First-principles data

r²SCAN+rVV10 predicts that Cm(H2PO2)3·H2O (P-1) has an electrons per atom (filled shells, Cm 6d) of 1.1, a band centre from the valence band top (filled shells, Cm 6d) of -4.02 eV, an electrons per atom (filled shells, Cm 5f) of 7.1, a band centre from the valence band top (filled shells, Cm 5f) of -0.40 eV, an electrons per atom (filled shells, H 1s) of 0.9 and a band centre from the valence band top (filled shells, H 1s) of -4.93 eV.

r2SCAN predicts that francium lutetium oxide (FrLuO2) (P63/mmc) has an electrons per atom (filled shells, Lu 5d) of 1.2, a band centre from the valence band top (filled shells, Lu 5d) of -2.21 eV, an electrons per atom (filled shells, Lu 4f) of 14, a band centre from the valence band top (filled shells, Lu 4f) of -2.19 eV, an electrons per atom (filled shells, O 2p) of 5.1 and a band centre from the valence band top (filled shells, O 2p) of -1.68 eV.

r²SCAN+rVV10 gives C14H18ClCuN4S2 (P-1) an electrons per atom (filled shells, C 2p) of 2.6, a band centre from the valence band top (filled shells, C 2p) of -6.15 eV, an electrons per atom (filled shells, S 3p) of 4.4, a band centre from the valence band top (filled shells, S 3p) of -2.90 eV, an electrons per atom (filled shells, Cl 3p) of 5.7 and a band centre from the valence band top (filled shells, Cl 3p) of -2.88 eV.

r2SCAN predicts that Ba2Zn3GaGe4 (P-4m2) has an electrons per atom (filled shells, Ba 5p) of 6.0, a band centre from the Fermi level (filled shells, Ba 5p) of -13.74 eV, an electrons per atom (filled shells, Zn 3d) of 10, a band centre from the Fermi level (filled shells, Zn 3d) of -7.60 eV, an electrons per atom (filled shells, Ga 4s) of 1.3 and a band centre from the Fermi level (filled shells, Ga 4s) of -6.66 eV.

r²SCAN+rVV10 gives Ta3SBr6Cl (P3m1) an electrons per atom (filled shells, Cl 3p) of 5.4 and a band centre from the valence band top (filled shells, Cl 3p) of -4.51 eV.

r2SCAN predicts that Heusler YPd2Pb has an electrons per atom (filled shells, Y 4d) of 2.0, a band centre from the Fermi level (filled shells, Y 4d) of -2.76 eV, an electrons per atom (filled shells, Pd 4d) of 9.4, a band centre from the Fermi level (filled shells, Pd 4d) of -3.08 eV, an electrons per atom (filled shells, Pb 6s) of 1.5 and a band centre from the Fermi level (filled shells, Pb 6s) of -9.12 eV.

r²SCAN+rVV10 predicts that C14H19NO4 (P21) has an electrons per atom (filled shells, N 2p) of 3.7 and a band centre from the valence band top (filled shells, N 2p) of -5.25 eV.

r2SCAN predicts that yttrium rhodium arsenide (YRh3As2) (C2/m) has an electrons per atom (filled shells, As 4p) of 3.5 and a band centre from the Fermi level (filled shells, As 4p) of -4.84 eV.

r²SCAN+rVV10 gives C14H12CdN4O2S2 (P-1) an electrons per atom (filled shells, N 2p) of 3.7, a band centre from the valence band top (filled shells, N 2p) of -3.63 eV, an electrons per atom (filled shells, H 1s) of 0.7, a band centre from the valence band top (filled shells, H 1s) of -6.02 eV, an electrons per atom (filled shells, S 3p) of 4.4 and a band centre from the valence band top (filled shells, S 3p) of -1.96 eV.

r2SCAN gives barium bismuth zirconium oxide (Ba3BiZr2O9) (P-3m1) an electrons per atom (filled shells, Ba 5p) of 5.9, a band centre from the Fermi level (filled shells, Ba 5p) of -12.61 eV, an electrons per atom (filled shells, Bi 6s) of 1.4, a band centre from the Fermi level (filled shells, Bi 6s) of -9.04 eV, an electrons per atom (filled shells, Bi 6p) of 1.2 and a band centre from the Fermi level (filled shells, Bi 6p) of -5.45 eV.

r2SCAN predicts that thallium mercury fluoride (TlHg3F7) (C2/m) has an electrons per atom (filled shells, Tl 6s) of 1.9, a band centre from the valence band top (filled shells, Tl 6s) of -1.91 eV, an electrons per atom (filled shells, Tl 6p) of 0.4, a band centre from the valence band top (filled shells, Tl 6p) of -2.99 eV, an electrons per atom (filled shells, Hg 5d) of 9.9 and a band centre from the valence band top (filled shells, Hg 5d) of -4.24 eV.

r2SCAN gives V7Sn (I4/mmm) an electrons per atom (filled shells, V 3d) of 4.0, a band centre from the Fermi level (filled shells, V 3d) of -1.62 eV, an electrons per atom (filled shells, Sn 5s) of 1.3, a band centre from the Fermi level (filled shells, Sn 5s) of -8.59 eV, an electrons per atom (filled shells, Sn 5p) of 3.3 and a band centre from the Fermi level (filled shells, Sn 5p) of -3.52 eV.

r²SCAN+rVV10 predicts that RbHI3 (C2/m) has an electrons per atom (filled shells, Rb 4p) of 6.0, a band centre from the valence band top (filled shells, Rb 4p) of -10.12 eV, an electrons per atom (filled shells, H 1s) of 0.7, a band centre from the valence band top (filled shells, H 1s) of -4.68 eV, an electrons per atom (filled shells, I 5p) of 5.3 and a band centre from the valence band top (filled shells, I 5p) of -1.38 eV.

r2SCAN gives terbium cobalt germanide (TbCoGe) (Pnma) an electrons per atom (filled shells, Tb 5d) of 2.3, a band centre from the Fermi level (filled shells, Tb 5d) of -2.41 eV, an electrons per atom (filled shells, Co 3d) of 7.8, a band centre from the Fermi level (filled shells, Co 3d) of -1.93 eV, an electrons per atom (filled shells, Ge 4s) of 1.4 and a band centre from the Fermi level (filled shells, Ge 4s) of -8.98 eV.

r2SCAN gives tantalum vanadium antimonide (Ta3V3Sb2) (R32) an electrons per atom (filled shells, Sb 5p) of 3.5 and a band centre from the Fermi level (filled shells, Sb 5p) of -4.60 eV.

r²SCAN+U gives Li3Ni2SbO6 (C2/m) an electrons per atom (filled shells, Ni 3d) of 8.2, a band centre from the valence band top (filled shells, Ni 3d) of -2.43 eV, an electrons per atom (filled shells, Sb 5s) of 0.7, a band centre from the valence band top (filled shells, Sb 5s) of -8.03 eV, an electrons per atom (filled shells, Sb 5p) of 1.1 and a band centre from the valence band top (filled shells, Sb 5p) of -5.02 eV.

r2SCAN predicts that intermetallic VMoCo6 (P-6m2) has an electrons per atom (filled shells, V 3d) of 3.9, a band centre from the Fermi level (filled shells, V 3d) of -2.55 eV, an electrons per atom (filled shells, Mo 4d) of 5.4, a band centre from the Fermi level (filled shells, Mo 4d) of -3.63 eV, an electrons per atom (filled shells, Co 3d) of 7.9 and a band centre from the Fermi level (filled shells, Co 3d) of -2.25 eV.

r2SCAN predicts that Sc4C2SbTe (P-6m2) has an electrons per atom (filled shells, Sc 3d) of 1.8, an electrons per atom (filled shells, C 2p) of 3.5, a band centre from the Fermi level (filled shells, C 2p) of -2.22 eV, an electrons per atom (filled shells, Sb 5s) of 1.7, a band centre from the Fermi level (filled shells, Sb 5s) of -9.61 eV and an electrons per atom (filled shells, Sb 5p) of 3.7.

r²SCAN+U+rVV10 predicts that CoPO3F·3H2O (P-1) has an electrons per atom (filled shells, O 2p) of 5.1, a band centre from the valence band top (filled shells, O 2p) of -4.28 eV, an electrons per atom (filled shells, F 2p) of 5.5 and a band centre from the valence band top (filled shells, F 2p) of -6.03 eV.

r2SCAN predicts that CsRbPbF6 (P312) has an electrons per atom (filled shells, Cs 5p) of 6.0, a band centre from the valence band top (filled shells, Cs 5p) of -3.90 eV, an electrons per atom (filled shells, Rb 4p) of 6.0, a band centre from the valence band top (filled shells, Rb 4p) of -6.35 eV, an electrons per atom (filled shells, Pb 6s) of 0.8 and a band centre from the valence band top (filled shells, Pb 6s) of -5.36 eV.

r²SCAN+rVV10 predicts that InSiTe3 (P-31m) has an electrons per atom (filled shells, In 5s) of 1.1, a band centre from the valence band top (filled shells, In 5s) of -5.58 eV, an electrons per atom (filled shells, In 5p) of 1.8, an electrons per atom (filled shells, Si 3p) of 2.6, an electrons per atom (filled shells, Te 5s) of 1.8 and a band centre from the valence band top (filled shells, Te 5s) of -10.71 eV.

r2SCAN gives Ni3Sb2S2 (C2/m) an electrons per atom (filled shells, S 3p) of 4.6 and a band centre from the Fermi level (filled shells, S 3p) of -4.36 eV.

r2SCAN predicts that strontium copper silicide (Sr3Cu3Si) (C2/m) has an electrons per atom (filled shells, Cu 3d) of 9.8, a band centre from the Fermi level (filled shells, Cu 3d) of -3.10 eV, an electrons per atom (filled shells, Si 3p) of 3.9 and a band centre from the Fermi level (filled shells, Si 3p) of -2.57 eV.

r2SCAN gives intermetallic PuNiIr (Imma) an electrons per atom (filled shells, Ir 5d) of 7.9 and a band centre from the Fermi level (filled shells, Ir 5d) of -3.12 eV.